Relaxed structures from a DFT study of these cases:
- a Si vacancy with added 3 H near the interface of amorphous SiO2 on amorphous InGaZnO4
- a Si vacancy near the interface of amorphous SiO2 on amorphous InGaZnO4

They can include metastable forms and reference structures, such as a clean host or a free molecule. Learned potentials proposed many of the starting structures, and made any amorphous part.

A periodic cell (Ga20H3In20O150Si34Zn20, charge -1), relaxed in r2SCAN:
247
Lattice="11 0 0 0 11 0 0 0 26.3236" pbc="T T T"
O 4.765 10.3 0.041
Si 9.314 10.072 0.091
O 7.621 9.959 0.16
O 9.751 0.549 0.413
O 6.726 1.887 0.405
O 1.551 7.478 0.518
Zn 8.847 2.151 0.64
O 4.643 3.743 0.563
Zn 0.446 5.784 0.605
Ga 6.29 0.152 0.736
O 2.172 2.511 0.733
O 2.12 10.443 0.814
In 5.406 5.79 0.93
O 9.539 6.034 0.987
O 6.641 7.466 1.153
O 10 9.035 1.161
In 8.633 7.575 1.915
Ga 0.937 8.714 1.919
Zn 3 3.886 1.999
In 1.92 1.008 2.212
O 9.043 3.247 2.202
O 1.067 4.738 2.203
O 6.08 10.771 2.495
O 4.321 5.398 2.683
Zn 4.653 9.369 2.743
O 2.733 8.454 2.838
Ga 10.695 3.618 2.881
O 10.966 7.473 3.084
O 0.756 10.241 3.14
O 6.012 2.843 3.161
O 0.434 2.002 3.295
O 3.538 10.927 3.33
O 3.141 2.534 3.449
Zn 7.874 2.501 3.518
O 8.175 8.554 3.682
Ga 5.584 4.512 3.797
Zn 3.683 6.989 3.762
O 7.043 5.634 3.917
Zn 0.808 5.914 3.942
Zn 7.429 10.296 3.891
In 5.061 1.204 4.024
Ga 2.267 9.848 4.164
O 8.574 0.832 4.253
O 5.159 8.203 4.279
O 10.381 4.532 4.514
In 10.664 0.621 4.674
In 9.977 8.193 4.796
O 2.444 6.128 4.937
Zn 6.856 7.403 4.909
Ga 2.601 2.216 5.198
O 6.171 10.875 5.285
O 1.782 0.567 5.391
In 8.417 4.944 5.407
O 4.801 4.589 5.458
O 7.317 3.151 5.561
O 2.681 9.008 5.711
O 10.602 9.848 5.768
O 4.302 1.895 5.925
O 8.621 6.965 5.853
Zn 5.057 9.306 5.999
O 0.219 7.007 6.089
O 10.138 1.887 6.303
O 1.904 3.574 6.269
Ga 3.195 4.996 6.3
In 7.96 1.262 6.393
Zn 10.914 3.676 6.366
Ga 1.91 7.543 6.543
Ga 5.663 3.523 6.765
O 6.254 7.948 6.963
O 9.484 4.783 7.294
In 2.059 10.501 7.264
O 3.036 6.402 7.454
Ga 10.033 6.635 7.509
O 8.209 10.504 7.456
O 6.186 1.851 7.634
O 6.654 4.931 7.636
O 4.273 10.151 7.585
Ga 4.57 0.966 7.698
Zn 10.079 9.838 7.661
O 4.044 3.932 7.904
Ga 7.545 8.851 7.919
O 2.8 1.291 8.199
O 1.594 8.63 8.181
Zn 10.405 1.675 8.335
O 9.248 8.131 8.281
O 0.372 0.025 8.43
Zn 5.708 6.618 8.404
O 8.54 2.229 8.464
Ga 2.436 3.059 8.455
Ga 8.001 4.043 8.62
O 0.589 3.276 8.706
O 0.396 6.166 8.756
In 2.312 6.96 9.426
Ga 6.888 1.465 9.479
O 4.368 7.649 9.487
O 6.881 9.103 9.628
O 5.094 0.707 9.677
Ga 10.802 4.687 9.657
In 4.795 9.614 9.806
O 6.684 3.329 9.905
Zn 4.891 4.105 9.914
O 8.966 4.967 9.925
Zn 0.964 9.669 9.977
O 3.157 3.07 10.239
O 6.296 6.139 10.43
O 3.542 5.579 10.603
O 2.849 10.162 10.741
O 10.306 10.331 10.745
O 7.767 0.696 10.915
In 3.186 1.168 10.97
In 8.412 9.511 10.991
O 1.406 8.025 11.092
Ga 7.944 5.897 11.234
O 0.63 5 11.258
O 9.761 2.616 11.374
Ga 4.802 6.776 11.352
Zn 2.448 4.287 11.577
Ga 10.496 0.938 11.66
O 8.96 7.354 11.668
O 1.232 1.581 11.87
In 7.721 2.744 11.863
O 4.746 8.576 12.012
O 5.661 2.399 12.1
In 0.117 6.923 12.329
Zn 10.808 3.77 12.586
O 7.538 4.726 12.609
In 2.656 8.976 12.736
O 7.587 9.453 12.895
O 3.598 1.167 13.05
O 4.578 5.794 13.123
O 9.895 0.122 13.272
Si 5.126 1.648 13.432
O 2.198 6.944 13.431
O 2.424 4.242 13.47
O 10.384 5.412 13.549
Ga 5.703 9.289 13.54
Zn 7.879 0.258 13.574
O 10.465 8.495 13.559
O 5.905 0.21 13.662
Zn 8.403 7.862 13.809
O 1.345 10.357 13.773
Si 3.094 5.663 13.915
In 1.768 1.642 13.976
O 8.21 2.134 13.963
O 10.876 2.611 14.143
In 6.038 4.545 14.098
Si 10.782 9.977 14.05
O 6.398 7.789 14.354
O 3.957 9.321 14.487
O 5.219 2.716 14.612
Si 9.457 2.573 14.929
Si 9.826 5.524 15.076
O 8.846 6.736 15.235
H 6.378 7.693 15.336
O 9.115 4.076 15.438
O 3.468 5.646 15.506
O 10.28 10.11 15.601
O 2.164 1.964 15.914
O 6.593 5.017 15.983
H 7.471 4.627 16.095
O 0.116 5.574 16.066
Si 3.958 9.674 16.084
O 9.617 1.595 16.209
O 5.298 10.558 16.299
H 6.653 6.321 16.549
O 7.83 10.753 16.479
Si 9.426 0.038 16.605
O 2.655 10.48 16.585
O 6.499 7.275 16.942
Si 3.537 5.077 17.029
Si 2.435 1.002 17.147
O 4.331 3.694 17.053
O 4.112 8.404 17.053
Si 6.446 0.166 17.233
O 6.255 1.769 17.36
O 2.051 4.864 17.648
Si 0.543 5.445 17.59
Si 5.173 7.448 17.824
Si 4.919 2.504 17.935
O 3.747 1.392 18.04
O 4.345 6.073 18.025
O 9.906 10.765 18.118
O 1.204 1.034 18.198
O 0.527 6.935 18.248
O 10.537 4.506 18.468
O 6.406 10.554 18.737
Si 10.87 0.712 19.013
O 9.998 2.044 19.322
O 5.656 8.079 19.265
O 5.334 3.072 19.406
O 2.549 8.08 19.574
Si 1.108 7.342 19.681
Si 10.302 3.561 19.754
Si 5.8 9.585 19.869
O 4.278 9.951 20.319
O 3.102 3.985 20.445
O 0.253 10.992 20.401
O 0.111 8.358 20.456
O 1.312 6.009 20.566
O 0.627 3.496 20.671
Si 4.687 3.831 20.657
O 9.095 4.118 20.713
Si 3.281 8.794 20.835
O 5.253 5.34 20.853
Si 1.748 4.554 21.084
O 6.656 9.729 21.233
Si 0.559 9.687 21.282
O 4.019 7.635 21.718
O 2.122 9.53 21.691
O 4.957 2.995 22.016
Si 4.991 6.388 22.053
Si 8.807 3.941 22.293
O 6.456 6.936 22.419
O 7.536 2.986 22.541
O 1.894 4.698 22.686
O 10.772 9.804 22.668
O 8.878 8.002 22.848
Si 6.699 10.324 22.756
O 6.034 0.799 22.857
Si 6.091 2.398 22.99
O 10.147 3.406 23.023
O 8.504 5.375 23.054
O 8.28 10.564 23.076
Si 7.821 6.857 23.233
O 4.351 5.548 23.313
Si 9.399 9.452 23.392
O 6.042 9.33 23.828
Si 2.9 5.054 23.884
O 5.764 2.856 24.515
Si 10.567 3.425 24.594
O 2.35 6.349 24.708
O 0.74 2.341 24.833
O 2.961 3.698 24.787
O 7.551 6.913 24.84
O 9.689 9.421 24.974
O 2.998 0.924 25.125
O 2.835 9.082 25.081
O 10.905 4.919 25.181
Si 2.251 2.368 25.44
O 9.138 3.155 25.352
In 8.701 5.258 25.634
In 6.167 8.451 25.645
Si 2.748 7.568 25.705
Si 3.162 10.475 25.897
Si 5.944 3.198 26.087
O 4.3 7.262 26.182
O 6.873 4.54 26.301

A periodic cell (Ga20H3In20O150Si34Zn20, charge -1), relaxed in r2SCAN:
247
Lattice="11 0 0 0 11 0 0 0 26.3236" pbc="T T T"
O 4.781 10.316 0.006
Si 9.323 10.085 0.083
O 7.632 9.976 0.159
O 9.769 0.561 0.398
O 6.734 1.9 0.394
O 4.654 3.762 0.547
O 1.556 7.494 0.509
Zn 8.853 2.16 0.609
Zn 0.456 5.793 0.585
Ga 6.292 0.164 0.722
O 2.183 2.528 0.715
O 2.143 10.465 0.8
In 5.414 5.807 0.921
O 9.55 6.042 0.971
O 6.66 7.475 1.127
O 10.007 9.049 1.157
In 8.644 7.581 1.898
Ga 0.928 8.716 1.913
Zn 2.997 3.898 1.985
In 1.919 1.02 2.193
O 9.037 3.246 2.181
O 1.058 4.742 2.188
O 6.064 10.776 2.479
O 4.311 5.409 2.666
Zn 4.637 9.376 2.733
O 2.726 8.463 2.828
Ga 10.687 3.62 2.862
O 5.998 2.842 3.145
O 10.954 7.478 3.076
O 0.749 10.249 3.122
O 0.433 2.007 3.285
O 3.528 10.935 3.33
O 3.132 2.542 3.438
Zn 7.86 2.499 3.487
O 8.162 8.552 3.665
Ga 5.562 4.51 3.781
Zn 3.669 6.995 3.752
O 7.022 5.628 3.904
Zn 0.787 5.911 3.927
Zn 7.418 10.295 3.864
In 5.051 1.208 4.018
O 8.562 0.833 4.225
Ga 2.253 9.857 4.155
O 5.147 8.21 4.273
O 10.362 4.525 4.498
In 10.649 0.621 4.652
In 9.956 8.187 4.788
O 2.426 6.124 4.916
Zn 6.843 7.401 4.892
Ga 2.577 2.212 5.181
O 6.173 10.878 5.272
O 1.759 0.563 5.384
O 4.775 4.58 5.441
In 8.397 4.931 5.388
O 7.291 3.139 5.551
O 2.651 9.006 5.697
O 8.597 6.952 5.833
O 10.561 9.852 5.755
O 4.276 1.889 5.916
Zn 5.056 9.309 5.994
O 0.196 6.994 6.072
O 10.116 1.87 6.297
O 1.877 3.567 6.258
Ga 3.168 4.988 6.28
In 7.938 1.242 6.367
Zn 10.884 3.663 6.351
Ga 1.887 7.534 6.518
Ga 5.636 3.504 6.742
O 6.242 7.949 6.963
O 9.457 4.772 7.274
In 2.024 10.489 7.258
O 3.012 6.394 7.431
Ga 10.01 6.62 7.492
O 8.169 10.509 7.486
O 6.155 1.828 7.611
O 6.615 4.911 7.632
Zn 10.044 9.833 7.646
O 4.247 10.144 7.57
Ga 4.53 0.959 7.694
O 4.017 3.918 7.89
Ga 7.525 8.842 7.942
O 2.76 1.282 8.191
O 1.556 8.617 8.155
Zn 10.375 1.665 8.339
O 9.231 8.12 8.261
O 0.336 0.008 8.437
O 8.51 2.223 8.447
Ga 2.408 3.055 8.446
Zn 5.674 6.599 8.373
Ga 7.96 4.027 8.616
O 0.563 3.265 8.713
O 0.372 6.149 8.742
Ga 6.859 1.438 9.423
In 2.281 6.968 9.399
O 4.35 7.628 9.454
Ga 10.768 4.683 9.648
O 5.053 0.699 9.676
O 6.866 9.081 9.656
In 4.773 9.595 9.794
O 6.637 3.285 9.904
Zn 4.858 4.106 9.878
O 8.934 4.953 9.902
Zn 0.913 9.655 9.976
O 3.135 3.053 10.233
O 6.252 6.078 10.422
O 3.467 5.567 10.564
O 2.813 10.134 10.697
O 10.288 10.34 10.797
O 7.691 0.676 10.88
In 3.109 1.136 10.937
In 8.383 9.531 11.035
O 1.363 8.01 11.072
Ga 7.913 5.874 11.23
O 0.54 4.992 11.288
Ga 4.758 6.733 11.324
O 9.75 2.565 11.37
Zn 2.358 4.279 11.53
Ga 10.529 0.922 11.747
O 8.922 7.341 11.665
In 7.723 2.658 11.823
O 1.233 1.621 11.898
O 4.715 8.546 11.955
O 5.673 2.568 12.298
In 0.076 6.939 12.332
Zn 10.587 3.846 12.592
O 7.61 4.646 12.567
In 2.651 8.945 12.716
O 3.574 1.165 13.005
O 4.531 5.718 13.045
O 7.624 9.464 12.965
O 9.91 0.119 13.344
O 2.17 6.882 13.379
O 5.895 0.161 13.527
Si 5.086 1.575 13.475
O 2.421 4.166 13.454
Ga 5.726 9.217 13.464
O 10.287 5.486 13.607
O 10.396 8.464 13.616
Zn 7.88 0.225 13.747
O 1.357 10.253 13.716
Zn 8.43 7.807 13.847
In 5.966 4.265 13.901
Si 3.083 5.625 13.881
In 1.842 1.972 13.952
O 8.19 2.121 14.005
O 10.838 2.694 14.135
Si 10.812 9.947 14.074
O 6.459 7.686 14.177
O 4.03 9.272 14.444
O 5.125 2.536 14.747
H 6.135 6.952 14.757
Si 9.438 2.598 14.962
Si 9.791 5.52 15.165
O 8.794 6.726 15.408
O 9.052 4.085 15.483
O 6.191 5.456 15.511
O 3.415 5.642 15.465
O 10.364 10.101 15.644
H 7.096 5.373 15.833
O 2.128 1.855 15.919
Si 4.108 9.647 16.034
O 0.145 5.542 16.072
O 9.681 1.604 16.217
O 5.367 10.656 16.186
O 7.885 10.785 16.412
Si 9.487 0.046 16.608
H 7.487 7.151 16.563
O 2.786 10.371 16.611
O 4.482 8.369 16.925
O 4.388 3.709 17.035
Si 3.667 5.136 16.988
Si 2.491 0.898 17.131
Si 6.497 0.188 17.189
O 6.32 1.786 17.38
O 7.002 7.431 17.36
Si 0.638 5.478 17.586
O 2.182 4.999 17.665
Si 5.473 7.446 17.823
Si 4.954 2.505 17.912
O 4.596 6.088 17.917
O 3.796 1.379 17.991
O 9.903 10.771 18.137
O 1.28 0.879 18.21
O 0.548 6.975 18.225
O 10.661 4.515 18.469
O 6.429 10.51 18.662
Si 10.915 0.687 19.016
O 10.096 2.06 19.274
O 5.673 8.069 19.336
O 5.344 3.066 19.395
O 2.583 8.106 19.534
Si 10.374 3.568 19.739
Si 1.141 7.369 19.657
Si 5.841 9.598 19.854
O 4.319 9.978 20.303
O 0.238 0.005 20.438
O 3.13 4.005 20.436
O 0.147 8.374 20.449
O 1.346 6.029 20.533
Si 4.712 3.837 20.644
O 0.668 3.507 20.698
O 9.139 4.111 20.672
O 5.283 5.345 20.839
Si 3.321 8.813 20.798
Si 1.782 4.584 21.076
O 6.707 9.796 21.206
Si 0.593 9.693 21.29
O 4.032 7.646 21.695
O 2.165 9.552 21.66
O 4.976 3.005 22.008
Si 5.014 6.407 22.026
Si 8.836 3.961 22.253
O 6.477 6.966 22.387
O 7.558 3.017 22.508
O 1.922 4.745 22.675
O 10.832 9.781 22.694
Si 6.752 10.357 22.74
O 8.899 8.023 22.831
O 6.08 0.826 22.869
Si 6.122 2.425 22.979
O 10.164 3.426 23.002
O 8.53 5.4 23.001
O 8.337 10.592 23.054
Si 7.842 6.874 23.199
O 4.382 5.575 23.301
Si 9.434 9.462 23.386
O 6.102 9.349 23.804
Si 2.933 5.078 23.874
O 5.798 2.894 24.502
Si 10.58 3.445 24.572
O 2.377 6.361 24.712
O 0.755 2.365 24.815
O 2.983 3.714 24.766
O 7.563 6.914 24.808
O 9.693 9.421 24.973
O 3.009 0.943 25.105
O 2.842 9.099 25.068
O 10.913 4.94 25.16
O 9.15 3.173 25.33
Si 2.267 2.389 25.42
In 8.71 5.274 25.614
In 6.189 8.464 25.62
Si 2.76 7.588 25.701
Si 3.175 10.495 25.877
Si 5.961 3.219 26.078
O 4.313 7.293 26.184
O 6.893 4.554 26.311

A periodic cell (Ga20H3In20O150Si34Zn20, net moment 1 μB), relaxed in r2SCAN:
247
Lattice="11 0 0 0 11 0 0 0 26.3236" pbc="T T T"
O 4.785 10.305 0.038
Si 9.339 10.094 0.103
O 7.647 9.977 0.176
O 6.741 1.899 0.408
O 9.782 0.563 0.452
O 1.57 7.484 0.522
Zn 8.858 2.162 0.62
O 4.666 3.76 0.566
Zn 0.467 5.788 0.597
Ga 6.302 0.162 0.736
O 2.189 2.519 0.734
O 2.141 10.446 0.82
In 5.424 5.805 0.933
O 9.562 6.033 0.992
O 6.66 7.48 1.15
O 10.022 9.041 1.164
In 8.65 7.582 1.898
Ga 0.939 8.719 1.911
Zn 3.012 3.889 1.992
In 1.919 1.014 2.206
O 9.049 3.245 2.198
O 1.071 4.737 2.205
O 6.071 10.776 2.497
O 4.32 5.407 2.683
Zn 4.643 9.372 2.733
O 2.74 8.458 2.839
Ga 10.697 3.617 2.875
O 10.973 7.48 3.087
O 0.752 10.243 3.143
O 6.007 2.838 3.169
O 0.452 2.012 3.318
O 3.532 10.932 3.346
O 3.145 2.539 3.455
Zn 7.867 2.492 3.489
O 8.169 8.54 3.677
Ga 5.564 4.506 3.797
Zn 3.68 6.99 3.763
O 7.024 5.622 3.931
Zn 0.803 5.909 3.921
Zn 7.428 10.287 3.865
In 5.056 1.202 4.03
O 8.565 0.83 4.236
Ga 2.264 9.844 4.159
O 5.154 8.213 4.294
O 10.372 4.523 4.516
In 10.65 0.616 4.662
In 9.966 8.181 4.791
O 2.43 6.127 4.937
Zn 6.852 7.398 4.896
Ga 2.572 2.204 5.187
O 6.195 10.88 5.292
O 1.751 0.559 5.407
In 8.405 4.92 5.397
O 4.774 4.567 5.46
O 7.293 3.133 5.582
O 2.643 9.008 5.713
O 10.505 9.86 5.778
O 4.269 1.875 5.934
O 8.608 6.944 5.857
Zn 5.069 9.31 6.003
O 0.2 7.003 6.089
O 10.109 1.858 6.32
O 1.878 3.554 6.286
Zn 10.879 3.651 6.349
Ga 3.167 4.976 6.292
In 7.927 1.216 6.368
Ga 1.9 7.521 6.517
Ga 5.641 3.488 6.749
O 6.242 7.946 6.991
O 9.456 4.761 7.302
In 2.011 10.483 7.266
O 3.032 6.389 7.443
Ga 9.992 6.626 7.487
O 6.152 1.814 7.625
O 4.252 10.134 7.583
O 8.126 10.532 7.588
Ga 4.524 0.953 7.699
O 6.598 4.892 7.669
Zn 10.011 9.842 7.662
O 4.015 3.899 7.913
Ga 7.514 8.831 7.984
O 2.755 1.26 8.226
O 1.569 8.614 8.172
Zn 10.374 1.66 8.35
O 9.224 8.121 8.291
Zn 5.649 6.582 8.361
O 8.509 2.207 8.481
Ga 2.404 3.037 8.455
O 0.321 10.991 8.472
Ga 7.952 4.008 8.633
O 0.564 3.252 8.745
O 0.36 6.157 8.748
Ga 6.875 1.395 9.415
In 2.271 6.96 9.394
O 4.349 7.619 9.482
Ga 10.752 4.686 9.629
O 5.057 0.683 9.695
O 6.855 9.034 9.711
In 4.764 9.592 9.777
O 6.635 3.242 9.931
Zn 4.859 4.088 9.86
O 8.922 4.934 9.93
Zn 0.902 9.645 9.969
O 3.135 3.035 10.256
O 6.231 6.029 10.433
O 3.439 5.564 10.566
O 2.813 10.118 10.725
O 7.675 0.624 10.909
O 10.296 10.3 10.871
In 3.114 1.121 10.963
O 1.341 8.003 11.073
In 8.377 9.517 11.056
Ga 7.887 5.852 11.243
O 0.499 4.984 11.294
Ga 4.747 6.723 11.308
O 9.736 2.515 11.393
Zn 2.321 4.279 11.503
O 8.887 7.333 11.697
Ga 10.537 0.895 11.796
In 7.707 2.62 11.815
O 1.237 1.603 11.951
O 4.711 8.524 11.992
O 5.661 2.505 12.325
In 0.061 6.933 12.314
Zn 10.526 3.846 12.575
O 7.608 4.604 12.574
In 2.651 8.928 12.694
O 4.52 5.699 13.038
O 3.558 1.101 13.058
O 7.636 9.438 13.081
O 9.872 0.096 13.395
O 2.408 4.176 13.437
O 2.151 6.88 13.371
Si 5.073 1.519 13.506
Ga 5.708 9.14 13.507
O 5.904 0.105 13.562
O 10.268 5.496 13.615
O 10.313 8.425 13.661
O 1.311 10.143 13.714
Zn 7.865 0.233 13.845
In 5.927 4.21 13.857
Si 3.072 5.63 13.867
O 6.525 7.458 13.912
Zn 8.431 7.811 13.858
In 1.856 2.076 13.967
O 8.162 2.127 14.047
O 10.804 2.717 14.126
Si 10.774 9.913 14.112
O 4.072 9.188 14.511
H 6.36 6.748 14.663
O 5.104 2.5 14.766
Si 9.426 2.611 14.981
Si 9.805 5.519 15.174
O 6.264 5.484 15.406
O 3.414 5.652 15.445
O 8.804 6.754 15.412
O 9.043 4.105 15.51
O 10.344 10.078 15.681
H 7.147 5.326 15.763
O 2.069 2.118 15.949
O 0.131 5.579 16.101
Si 4.026 9.742 16.058
O 9.699 1.612 16.225
O 5.356 10.649 16.223
O 2.715 10.611 16.395
O 7.878 10.82 16.401
Si 9.484 0.06 16.63
H 7.361 7.34 16.684
O 6.564 7.874 16.793
O 4.46 3.784 17.034
Si 3.668 5.172 16.973
Si 2.441 1.07 17.086
Si 6.492 0.206 17.206
O 4.135 8.577 17.161
O 6.311 1.806 17.376
Si 0.645 5.483 17.616
O 2.196 5.02 17.662
O 4.603 6.178 17.836
Si 5.3 7.625 17.769
Si 4.962 2.55 17.915
O 3.76 1.467 17.963
O 1.239 0.954 18.165
O 9.89 10.785 18.159
O 0.543 6.973 18.263
O 10.679 4.498 18.48
O 6.452 10.555 18.688
Si 10.911 0.712 19.023
O 10.069 2.064 19.309
O 5.784 8.082 19.271
O 5.348 3.087 19.403
O 2.594 8.052 19.59
Si 1.133 7.356 19.705
Si 10.384 3.568 19.768
Si 5.875 9.604 19.861
O 4.337 9.935 20.278
O 0.3 0.016 20.418
O 3.143 4.045 20.437
O 0.155 8.39 20.474
O 1.294 6.007 20.573
O 0.692 3.476 20.705
Si 4.722 3.853 20.661
O 9.164 4.142 20.698
Si 3.337 8.796 20.829
O 5.31 5.354 20.856
Si 1.784 4.572 21.102
O 6.72 9.787 21.221
Si 0.618 9.713 21.301
O 4.074 7.648 21.721
O 2.188 9.556 21.678
O 4.978 3.008 22.016
Si 5.045 6.401 22.059
Si 8.85 3.974 22.278
O 6.506 6.962 22.419
O 7.56 3.041 22.514
O 1.94 4.722 22.696
O 10.842 9.825 22.694
Si 6.764 10.363 22.755
O 6.092 0.834 22.862
O 8.925 8.04 22.853
Si 6.13 2.433 22.987
O 10.177 3.421 23.016
O 8.561 5.411 23.037
O 8.347 10.605 23.063
Si 7.873 6.888 23.231
O 4.4 5.563 23.32
Si 9.453 9.487 23.399
O 6.113 9.36 23.821
Si 2.95 5.064 23.895
O 5.806 2.89 24.512
Si 10.592 3.436 24.588
O 2.39 6.351 24.723
O 0.765 2.354 24.83
O 2.998 3.702 24.788
O 7.593 6.932 24.838
O 9.721 9.458 24.984
O 3.018 0.931 25.13
O 2.851 9.091 25.082
O 10.927 4.929 25.18
O 9.158 3.165 25.34
Si 2.276 2.378 25.438
In 8.725 5.268 25.631
In 6.198 8.466 25.637
Si 2.772 7.578 25.713
Si 3.18 10.482 25.898
Si 5.97 3.217 26.089
O 4.326 7.285 26.193
O 6.901 4.555 26.317

A periodic cell (Ga20H3In20O150Si34Zn20, charge +1), relaxed in r2SCAN:
247
Lattice="11 0 0 0 11 0 0 0 26.3236" pbc="T T T"
O 6.899 4.549 0.003
Si 9.338 10.098 0.106
O 4.765 10.291 0.079
O 7.645 9.973 0.183
O 6.734 1.896 0.415
O 9.778 0.562 0.486
O 1.572 7.475 0.524
Zn 8.852 2.163 0.613
O 4.662 3.757 0.575
Zn 0.465 5.788 0.586
Ga 6.299 0.158 0.735
O 2.183 2.508 0.74
O 2.113 10.421 0.829
In 5.423 5.805 0.925
O 9.559 6.031 0.995
O 6.642 7.492 1.163
O 10.026 9.04 1.162
In 8.639 7.588 1.878
Ga 0.944 8.735 1.885
Zn 3.029 3.879 1.977
In 1.918 1.009 2.206
O 9.069 3.242 2.198
O 1.084 4.736 2.201
O 6.078 10.788 2.505
O 4.33 5.412 2.688
Zn 4.651 9.375 2.708
O 2.758 8.458 2.834
Ga 10.714 3.618 2.873
O 0 7.492 3.086
O 6.024 2.844 3.183
O 0.756 10.245 3.157
O 3.535 10.934 3.349
O 0.481 2.026 3.35
O 3.168 2.543 3.458
Zn 7.88 2.493 3.475
O 8.178 8.543 3.672
Ga 5.574 4.514 3.795
Zn 3.699 6.994 3.755
O 7.034 5.629 3.938
Zn 0.834 5.915 3.882
Zn 7.444 10.293 3.852
In 5.059 1.208 4.024
Ga 2.277 9.827 4.147
O 8.577 0.839 4.242
O 5.164 8.23 4.298
O 10.39 4.53 4.518
In 10.663 0.614 4.659
In 9.98 8.181 4.774
O 2.438 6.142 4.943
Zn 6.865 7.408 4.885
Ga 2.575 2.207 5.18
O 6.223 10.897 5.297
O 1.751 0.567 5.428
In 8.423 4.928 5.386
O 4.786 4.572 5.462
O 7.31 3.144 5.603
O 2.64 9.016 5.719
O 10.466 9.87 5.78
O 4.271 1.872 5.941
O 8.62 6.95 5.864
Zn 5.091 9.321 5.996
O 0.203 7.028 6.103
O 10.116 1.86 6.332
O 1.891 3.554 6.3
Zn 10.89 3.663 6.332
Ga 3.179 4.979 6.29
In 7.917 1.207 6.354
Ga 1.914 7.513 6.493
Ga 5.66 3.499 6.746
O 6.255 7.96 6.996
O 9.466 4.768 7.31
In 2.037 10.49 7.264
O 3.04 6.397 7.442
Ga 9.989 6.644 7.484
O 6.165 1.825 7.631
O 4.27 10.141 7.578
O 8.115 10.567 7.645
Ga 4.539 0.961 7.693
O 6.598 4.901 7.688
Zn 10.003 9.858 7.655
O 4.029 3.909 7.915
Ga 7.517 8.845 7.997
O 1.581 8.637 8.192
O 2.774 1.256 8.265
Zn 10.386 1.674 8.335
Zn 5.644 6.587 8.344
O 9.23 8.141 8.305
Ga 2.419 3.045 8.448
O 0.325 -0.001 8.477
O 8.531 2.218 8.496
Ga 7.967 4.018 8.625
O 0.579 3.253 8.758
O 0.359 6.173 8.753
Ga 6.905 1.386 9.404
In 2.277 6.962 9.384
O 4.359 7.617 9.478
Ga 10.754 4.693 9.616
O 5.09 0.674 9.704
O 6.863 9.026 9.728
Zn 4.886 4.101 9.848
In 4.772 9.589 9.776
O 6.656 3.23 9.936
O 8.926 4.933 9.939
Zn 0.906 9.628 9.936
O 3.161 3.05 10.256
O 6.218 6.005 10.445
O 3.423 5.583 10.571
O 2.81 10.118 10.715
O 10.318 10.297 10.849
O 7.716 0.629 10.921
In 3.123 1.123 10.927
O 1.328 8.018 11.065
In 8.402 9.484 11.051
Ga 7.884 5.854 11.239
O 0.495 4.981 11.294
Ga 4.742 6.726 11.311
O 9.76 2.518 11.394
Zn 2.329 4.28 11.494
O 8.891 7.332 11.695
Ga 10.56 0.891 11.783
In 7.726 2.646 11.805
O 1.25 1.61 11.939
O 4.709 8.527 11.99
O 5.684 2.511 12.33
In 0.07 6.931 12.317
Zn 10.557 3.841 12.577
O 7.62 4.615 12.583
In 2.653 8.942 12.694
O 3.571 1.094 13.029
O 4.513 5.696 13.039
O 7.637 9.436 13.068
O 9.862 0.081 13.358
O 2.392 4.179 13.428
O 2.147 6.884 13.356
Si 5.078 1.514 13.491
Ga 5.7 9.137 13.512
O 5.91 0.103 13.567
O 10.281 5.48 13.611
O 10.312 8.421 13.651
O 1.298 10.155 13.699
Zn 7.87 0.231 13.793
In 5.933 4.23 13.854
Si 3.062 5.63 13.867
O 6.524 7.468 13.919
Zn 8.428 7.814 13.87
In 1.872 2.07 13.959
O 8.16 2.115 14.029
O 10.797 2.7 14.109
Si 10.766 9.912 14.106
O 4.059 9.2 14.501
O 5.094 2.513 14.741
H 6.348 6.798 14.682
Si 9.42 2.598 14.973
Si 9.813 5.501 15.175
O 6.258 5.473 15.424
O 3.398 5.651 15.443
O 8.825 6.746 15.398
O 9.037 4.093 15.491
O 10.317 10.077 15.663
H 7.136 5.318 15.794
O 2.071 2.127 15.935
O 0.133 5.555 16.104
Si 4.01 9.746 16.058
O 9.692 1.601 16.212
O 5.344 10.646 16.221
O 2.7 10.62 16.383
O 7.863 10.814 16.408
Si 9.467 0.053 16.632
H 7.361 7.375 16.794
O 6.527 7.857 16.78
O 4.461 3.781 17.017
Si 3.654 5.162 16.974
Si 2.429 1.078 17.082
O 4.109 8.571 17.147
Si 6.477 0.203 17.211
O 6.296 1.804 17.367
Si 0.638 5.464 17.627
O 2.186 4.991 17.66
O 4.576 6.175 17.839
Si 5.268 7.625 17.776
Si 4.952 2.552 17.917
O 3.748 1.472 17.957
O 1.218 0.972 18.145
O 9.888 10.776 18.153
O 0.542 6.956 18.262
O 10.663 4.483 18.479
O 6.432 10.555 18.692
Si 10.903 0.71 19.021
O 10.05 2.053 19.312
O 5.768 8.083 19.267
O 5.338 3.094 19.399
O 2.585 8.035 19.597
Si 1.122 7.344 19.71
Si 10.371 3.557 19.775
Si 5.855 9.605 19.867
O 4.316 9.929 20.278
O 0.31 0.007 20.404
O 3.135 4.047 20.436
O 0.142 8.383 20.468
O 1.274 5.995 20.578
O 0.685 3.461 20.701
Si 4.713 3.855 20.663
O 9.155 4.139 20.703
Si 3.323 8.786 20.837
O 5.305 5.355 20.858
Si 1.773 4.561 21.104
O 6.7 9.784 21.227
Si 0.607 9.706 21.297
O 4.069 7.644 21.729
O 2.173 9.54 21.686
O 4.971 3.008 22.016
Si 5.038 6.396 22.066
Si 8.842 3.97 22.285
O 6.497 6.958 22.434
O 7.552 3.038 22.52
O 1.93 4.704 22.7
O 10.822 9.832 22.682
Si 6.745 10.364 22.761
O 6.075 0.834 22.866
O 8.916 8.039 22.867
Si 6.12 2.433 22.989
O 10.172 3.417 23.016
O 8.555 5.406 23.052
O 8.327 10.603 23.071
Si 7.867 6.884 23.241
O 4.39 5.552 23.323
Si 9.441 9.491 23.399
O 6.088 9.367 23.831
Si 2.942 5.049 23.895
O 5.797 2.891 24.517
Si 10.586 3.427 24.587
O 2.38 6.335 24.727
O 0.755 2.341 24.837
O 2.991 3.688 24.794
O 7.587 6.929 24.851
O 9.723 9.477 24.984
O 3.007 0.914 25.148
O 2.846 9.079 25.086
O 10.921 4.918 25.184
O 9.149 3.159 25.336
Si 2.266 2.365 25.44
In 8.723 5.261 25.627
In 6.19 8.461 25.634
Si 2.769 7.564 25.708
Si 3.165 10.465 25.91
Si 5.964 3.214 26.091
O 4.324 7.275 26.185
